alpha-cristobalite SiO₂ (101) surface carrying 4.9 × 10¹⁴ single silanols/cm², band of the O-H stretch of weakly hydrogen-bonded OH bonded to Si and Zn (one mode per cell) at the reacting site before the step Zn-O-H* + HfCl4 → Zn-O-HfCl3* + HCl (earlier: ZnMe2 binds at O-H and loses Me as CH4, then H2O replaces the grafted group's Me with OH, releasing CH4), 1.6 nm² per periodic cell by r2SCAN+rVV10 (remark: not checked against measurements) → infrared intensity I_⊥ (per cell, field perpendicular to the surface plane) 1.1 km/mol
Hf(CH3O)(MeCp)2(CH2) adsorbed on Hf/N-terminated HfN(100) by rev-vdW-DF2 (remark: this method missed its lab check) → E_form using solid Hf and CH₄, H₂O and H₂ gases as references 9.47 eV
monoclinic gallium oxide, Ca–Zr defect pair (Ca_Ga–Zr_Ga), charge +1, spin 1/2, on the Ga site with 6 O at a mean 2.00 Å and the Ga site with 6 O at a mean 2.00 Å, about C1 symmetry, nucleus: Ga with 6 O at 1.94 to 2.08 Å, 4.35 Å from the atom with the most spin by DD-PBE0 on HSE06 geometries → ⁶⁹Ga quadrupole coupling constant 12.0 MHz, net spin within the atom's Voronoi cell 0.000 electrons
MoCl5 adsorbed on bare Si0.5Ge0.5(100), with buckled dimers (p(2×2)), coverage 0.82 per nm², reacted: split into MoCl3 (on Ge and Si) and 2 × Cl (on Si), 2 Mo-Cl bonds opened by RPBE-D3//r2SCAN+rVV10 (remark: the same calculation in r2SCAN+rVV10 missed its lab check; one random arrangement of the alloy; other products may be lower) → reactive chemisorption energy, gas-phase reference (negative = exothermic) -3.84 eV